| Formula | Space group | Case | Functional | Remark | Result |
|---|---|---|---|---|---|
| Si | - | complex of a monovacancy and the lithium interstitial (V<sub>Si</sub>–Li<sub>i</sub>), overall spin moment 2 μB when the defect charge is -1, 1 μB when it is -2 | HISS + one-dimensional multiphonon theory with HSE06 coupling | the spin is unsure; such values missed their lab check badly, and real capture can be far faster | σ<sub>n</sub>(T = 300 K) for direct multiphonon capture of an electron at a defect of charge -1 1.1e-16 cm² |
| monoclinic Ga<sub>2</sub>O<sub>3</sub> | - | mercury on the gallium site (HgGa), Ga site in a shell of 6 O, mean radius 2.00 Å, charge states +1 and 0 with net moments of 2 μB and 1 μB respectively | r²SCAN + one-dimensional multiphonon theory with HSE06 coupling | the host also self-traps holes; from an extrapolated curve; depends on where the coupling is taken; such values missed their lab check badly, and real capture can be far faster | σ<sub>p</sub>(T = 300 K) for direct multiphonon capture of a hole at a defect of charge 0 3.8e-15 cm² |
| α-quartz SiO<sub>2</sub> | P3<sub>2</sub>21, no. 154 | chromium on the silicon site (CrSi), overall spin moment 1 μB when the defect charge is +1, 2 μB when it is 0 | HSE06 + one-dimensional multiphonon theory | depends on where the coupling is taken; such values missed their lab check badly, and real capture can be far faster | σ<sub>p</sub>(T = 300 K) for direct multiphonon capture of a hole at a defect of charge 0 3.1e-16 cm²; σ<sub>p</sub>(T = 150 K) for direct multiphonon capture of a hole at a defect of charge 0 4e-16 cm²; σ<sub>p</sub>(T = 450 K) for direct multiphonon capture of a hole at a defect of charge 0 2.9e-16 cm²; direct multiphonon rate coefficient for hole capture at T = 300 K into the defect with initial charge q = 0 1.8e-09 cm³/s; local Arrhenius activation energy of the cross-section for capturing a hole at charge 0, near 300 K -0.01 eV |
| Ga1 N1 | - | sodium on the gallium site (NaGa), overall spin moment 2 μB when the defect charge is 0, 1 μB when it is -1 | HSE06 + one-dimensional multiphonon theory | the carrier changes its orbital on the way; from an extrapolated curve; other routes probably dominate; depends on where the coupling is taken; such values missed their lab check badly, and real capture can be far faster | σ<sub>p</sub>(T = 300 K) for direct multiphonon capture of a hole at a defect of charge -1 2.7e-15 cm²; σ<sub>p</sub>(T = 150 K) for direct multiphonon capture of a hole at a defect of charge -1 3.1e-15 cm²; σ<sub>p</sub>(T = 450 K) for direct multiphonon capture of a hole at a defect of charge -1 3.2e-15 cm²; direct multiphonon rate coefficient for hole capture at T = 300 K into the defect with initial charge q = -1 2.7e-08 cm³/s; local Arrhenius activation energy of the cross-section for capturing a hole at charge -1, near 300 K 0.01 eV |
| monoclinic HfO<sub>2</sub> | - | molybdenum on the hafnium site (MoHf), overall spin moment 2 μB when the defect charge is 0, 3 μB when it is -1 | DD-r²SCAN + one-dimensional multiphonon theory with HSE06 coupling | such values missed their lab check badly, and real capture can be far faster | σ<sub>n</sub>(T = 300 K) for direct multiphonon capture of an electron at a defect of charge 0 3.9e-17 cm² |
| Ga1 In1 O4 Zn1 | P2/m, no. 10 | complex of the hydrogen interstitial and a native oxygen interstitial (H<sub>i</sub>–O<sub>i</sub>), ordered cation arrangement, net magnetization 1 μB (q = +2), 0 μB (q = +1), local-minimum rather than ground-state structure for q = +1 | DD-r²SCAN + one-dimensional multiphonon theory with HSE06 coupling | the pair isn't bound at some charges; one vibration describes it poorly; from an extrapolated curve; such values missed their lab check badly, and real capture can be far faster | σ<sub>p</sub>(T = 300 K) for direct multiphonon capture of a hole at a defect of charge +1 3e-19 cm² |
| alpha-Al2O3 | R-3c | vacancy of O, net spin 1 μB at charge -1 and 0 μB at charge -2 | HISS + one-dimensional multiphonon theory with HSE06 coupling | one charge is never the lowest (negative U); such values missed their lab check badly, and real capture can be far faster | σ<sub>n</sub>(T = 300 K) for direct multiphonon capture of an electron at a defect of charge -1 1.2e-19 cm² |
| 4H-SiC | P63mc | interstitial Ag, net spin 0 μB at charge +1 and 1 μB at charge 0 | HISS + one-dimensional multiphonon theory with HSE06 coupling | one charge is never the lowest (negative U); one vibration describes it poorly; from an extrapolated curve; other routes probably dominate; such values missed their lab check badly, and real capture can be far faster | σ<sub>n</sub>(T = 300 K) for direct multiphonon capture of an electron at a defect of charge +1 8.4e-17 cm² |